Computed values

compound  space group  case  method  remark  result
wurtzite Ga₀.₇₅Sc₀.₂₅N containing 16.7 at.% lutetium relative to total cations  -  cell and ions relaxed to zero stress, single Ga₂₈Sc₁₂Lu₈N₄₈ SQS cell  DFT (PBEsol)  the same calculation in r2SCAN+rVV10 missed its lab check  ε∞ (E ⊥ c) 6.36; electronic dielectric constant along [0001] 6.60
SiO2 on the polar faces of 4H-SiC (model 4)  -  Si vacancy (charge -3; spin moment 1 μB; 3.9 Å into the 4H-SiC from the interface at the C face (000-1) of 4H-SiC; nearest its centre are C at 2.0 Å, C at 2.1 Å and C at 2.1 Å) in a stack  PBEsol on HSE06 geometries  atoms' shifts narrowly missed their lab check; one small model of the interface  initial-state Si 2p binding-energy shift caused by the defect (mean over 2 atoms 3.1 Å from the defect's centre, the 3rd highest in value of 3 sorts there) -1.60 eV; initial-state Si 2p binding-energy shift caused by the defect (mean over 2 atoms 3.1 Å from the defect's centre, the 2nd highest in value of 3 sorts there) -1.46 eV; initial-state Si 2p binding-energy shift caused by the defect (mean over 2 atoms 3.1 Å from the defect's centre, the highest in value of 3 sorts there) -1.25 eV; defect-induced initial-state C 1s CLS of a single atom at 3.3 Å from the centre of the defect -1.44 eV
bare Co(0001) surface  -  surface Co atom (bonded to H and 9 Co; level with the adsorbate-free surface's top heavy atom; one of 2 alike) beside reacted Si2H6 (split into H4Si2 (on Co) and 2 × H (on Co)), adsorbed at a surface density of 1.19 × 10¹⁴ per cm²  r2SCAN ΔSCF on r2SCAN+rVV10 geometries  its lab check passed, but had no case like this; its calibration, in a metal, may not carry over; other products may be lower; about the mean of a spin-split line  cobalt 2p3/2 electron binding energy below the Fermi level after calibration against a single experimental peak 778.39 eV
InGaZnO₄ quenched into the amorphous state at 270 K ps⁻¹  -  In atom (bonded to 5 O and 1 H; to 5 O without the defect; 1.80 Å from the defect) at interstitial H (charge -1; as H on metal; nearest metals Zn at 1.7 Å, In at 1.8 Å, Zn at 2.9 Å, Ga at 3.2 Å and In at 3.4 Å)  LAK on r2SCAN geometries  such values missed their lab check, which had only other elements; a learned potential made the glass; usually not the lowest form at this charge; includes a lasting rearrangement of the glass; the sign means little, as η is near 1  ¹¹⁵In NQCC (C_Q) 286 MHz
polar orthorhombic ZrO₂ (space group 29) with a cation-site Ce fraction of 25%  -  cell and ions relaxed to zero stress, single Zr₂₄Ce₈O₆₄ SQS cell  r2SCAN+rVV10  the polar phase is strongly distorted  direction-averaged clamped-strain static permittivity 35.9; ε_a at fixed strain (static, long axis) 25.3; static dielectric tensor component ε_22 at constant strain 31.9; static dielectric constant along the polar c axis at fixed strain 50.5
P substituting for Sc at the coincidence interface of Al3Sc(111) with Ti-terminated TiN(111)  -  substituting for Sc 3.0 Å from the interface plane, one solute atom per 0.87 nm², matched at 1:4 surface cells, rotated by 0°, TiN strained by -3.4% and -3.4%  DFT (r2SCAN)  not checked against measurements; an idealized interface, with no sites tried inside the TiN; the solute relaxes over 1 Å off that site  energy of the segregated solute minus that of the solute on a substitutional site in bulk Al₃Sc -0.16 eV
a-SiO₂ slab with 4.1 surface OH per nm²  -  reaction Al(iBu)3 → AlC8H18* + C4H9* (Al(iBu)3 = triisobutylaluminium), 1.45 nm² supercell, gas pressure 10 Pa  transition-state theory on optB88-vdW//r2SCAN+rVV10  r2SCAN+rVV10 missed its lab check on sticking probabilities; one patch of a glass that a learned potential made; the slab has a lower form; with estimated vibrations  log10 of the first-order rate constant for reaction of the adsorbed species, in s⁻¹, at 250 °C 0.3
a-Al₂SiO₅  -  one triplet O2 molecule, site: one cell's bottleneck, ring: 3 Al, 3 Si, 6 O, center to nearest atom of undisturbed glass: 1.58 Å, shortest contact: O–O 2.38 Å  rev-vdW-DF2 on r2SCAN+rVV10 geometries  not checked against measurements; a learned potential made the glass; bonds of the glass change; the search can miss sites where the gas takes an electron or reacts  permeation activation energy E_P (maximum along the most favorable pathway through the glass, measured from the free gas) 2.03 eV; percolation barrier for diffusion through the glass, measured from the deepest site 2.25 eV
Si(100)-(2×1):H,NH₂ with one of each on every dimer and all NH₂ along the same edge of the row  -  C atom (in C9H24HfN3; bonded to 3 H and C; one of 3 alike) of the adsorbed product of the step N-H* + Hf(NEtMe)4 → N-Hf(NEtMe)3* + HNEtMe, adsorbed at a surface density of 0.85 × 10¹⁴ per cm²  r2SCAN on r2SCAN+rVV10 geometries  the product may have lower forms  ground-state partial charge on C from Bader analysis 0.02 e; atoms-in-molecules (AIM) charge on C with the core vacancy present and its charge counted -1.09 e; change in adsorbate Bader electron population from the ground state to the core-hole state (overestimates electron transfer) 0.10; CLS_max − CLS_min for C 1s over like atoms (initial state) 0.35 eV
Ti(N(CH3)2)2(HCl)(NH2)Cl adsorbed on N/Ti-terminated TiN(100)  -  -  r2SCAN+rVV10//rev-vdW-DF2  the same calculation in rev-vdW-DF2 missed its lab check  formation energy (reference states: Ti(s), CH₄(g), NH₃(g), HCl(g), H₂(g)) -3.12 eV
C  Fd3̄m  nitrogen at a substitutional site complexed with nitrogen at a substitutional site (N(C)–N(C)), charge 0, atom: C with 4 C at 1.52 to 1.55 Å, 2.3 Å from the defect  HSE06 ΔSCF on r2SCAN geometries  such values missed their lab check  C 1s core-level shift (CLS) referenced to the ideal bulk crystal -0.22 eV
single silicon adatom on the silicon/titanium-terminated (001) face of FeB-structured TiSi  -  bulk-terminated, minimum-surface-energy termination  RPBE + transition-state theory with r2SCAN vibrations  the same calculation in r2SCAN missed its lab check on pure metals' adatoms; this ideal face wouldn't be stable in equilibrium  log10 D of the defect itself, not weighted by its concentration, in cm²/s at 300 °C across [010] -14.1
amorphous In-Zn-O with In:Zn = 1:1  -  O atom (bonded to 2 In and 2 Zn at 1.96 to 2.25 Å), pristine structure from quench run 3  r2SCAN with semicore states  such values missed their lab check; a learned potential made the glass  C_Q (e²qQ/h) of ¹⁷O 3.78 MHz
interstitial F at the (113) twin boundary in C54 TiSi2  -  1.4 solute atoms per nm², with a the shortest axis and c the longest  DFT (r2SCAN)  -  nearest-neighbor F-Ti distance (shortest) 1.98 angstrom; net Bader charge of the F solute atom -0.83 e; additional expansion perpendicular to the boundary plane vs. the clean boundary 0.18 angstrom
EtOH adsorbed on 4H-SiC(0001), with one H on each top Si atom  -  molecularly adsorbed at 1.02 per nm²  RPBE-D3//r2SCAN+rVV10  not checked against measurements  adsorption energy E_ads (negative = exothermic) -0.24 eV
non-crystalline Si₃N₄ with 4.3 surface NH₂ and 4.3 surface NH per square nanometer  -  reaction [C2H3O2]* + Mo(cht)(CO)3 → [C2H3O2]Mo(cht)(CO)2* + CO (Mo(cht)(CO)3 = tricarbonyl(cycloheptatriene)molybdenum) at a full inhibitor layer of acetic acid (bound by AcOH + NH2* → C2H3O2* + NH3; 4.3 per nm²), 1.16 nm² supercell, gas pressure 10 Pa  transition-state theory on ωB97M-V//r2SCAN+rVV10  not checked against measurements; its edge-sharing tetrahedra may be unusually reactive; one patch of a glass that a learned potential made; the slab has a lower form; with estimated vibrations  E_A (Arrhenius) for volatile product desorption at 250 °C 0.18 eV; log10 of the desorption rate constant of the gaseous product in s⁻¹ at 250 °C 12.9
gaseous WCl5  -  name: tungsten pentachloride  ωB97X-D3(BJ)  -  net Hirshfeld charge on the W atom 0.51 e; least positive Hirshfeld partial charge among the chlorine atoms -0.17 e; maximum Cl partial atomic charge (Hirshfeld) -0.03 e; Hirshfeld spin density on W 0.75; minimum Hirshfeld spin population on any Cl atom -0.01; maximum Hirshfeld N_α − N_β on one Cl atom 0.08
gas-phase reaction MoCl5 + SiH(OSiH3)3 → Mo(Si(OSiH3)3)Cl4 + HCl  -  second reactant: a molecular model of a hydride; surface modeled: silica  PW6B95-D3(BJ)//ωB97X-D3(BJ)  not checked against measurements; the new group bends back onto the metal, which a surface may not allow  molar reaction enthalpy Δ_rH at T = 298 K 12.8 kJ/mol
gaseous SnF3(OH)⁻  -  doublet, anion of: trifluoro(hydroxo)tin  ωB97X-D3(BJ)  -  largest ∠F–Sn–O 104 degrees
atomic O adsorbed on Mo(110) precovered with 1.1 PhEt per nm²  -  1.75 nm² cell, PhEt: ethylbenzene  RPBE//rev-vdW-DF2  the same calculation in rev-vdW-DF2 missed its lab check on clean surfaces; the clean surface's cell may differ in width  shift in adsorption energy vs. the clean surface (positive if weaker) 0.01 eV
the reaction CH3CH2CH3* → CH3CH2CH2* + H* on Ir(211)  -  -  rev-vdW-DF2  -  carbon-hydrogen distance in the activated complex (bond being broken) 1.50 angstrom; magnitude of the imaginary frequency at the transition state in the rigid-slab approximation 808 cm^-1; net atomic Bader charges summed over the adsorbate in the transition state 0.08 e; zero-point energy correction to the forward activation energy -0.10 eV
sinoite (Si₂N₂O)  -  titanium at an interstitial site (Tiᵢ), at the global minimum of its migration energy profile  hybrid DFT (HSE06)  a rival form or path lies close; the supercell may bias an open shell's anisotropy; not checked against measurements  lowest principal value of the elastic dipole tensor for q = +2, E_F = E_VBM (positive = expansive) -9.9 eV; intermediate principal value of the elastic dipole tensor (positive = expansive) for charge state +2, Fermi level at the VBM -5.4 eV; largest principal elastic dipole component, q = +2, Fermi level referenced to and set at the VBM (positive sign for lattice dilation) -0.7 eV
bimolecular gas-phase insertion step SiF₂ + HfCl₄ → Hf(SiClF₂)Cl₃  -  -  PBE0-D3(BJ)//ωB97X-D3(BJ)  the same calculation in ωB97M-V missed its lab check on activation energies; DFT didn't confirm the whole path  TS enthalpy at 298 K relative to separated reactants (singlet pathway, step 1 of 2) -33.4 kJ/mol
the transition state of the gas-phase silylation MoCl5 + SiHCl3 → Mo(SiCl3)Cl4 + HCl  -  doublet path  ωB97X-D3(BJ)  -  breaking molybdenum–chlorine bond distance 2.60 angstrom; MBO of the breaking Mo–Cl bond 0.65; breaking hydrogen–silicon bond distance 1.72 angstrom; MBO of the breaking H–Si bond 0.30; Mo···Si separation in the nascent bond 2.81 angstrom; Mayer bond order of the forming Mo-Si bond 0.56